DFT results

CsCuF3 (P4/mbm, no. 127)
functional: DFT-r2SCAN
largest spin moment on one atom: 0.772 μB

TaRuCo (P63/mmc, no. 194), (10-10) surface plane, 14.6 Å thick film
functional: DFT-PBEsol
work function: 4.1 eV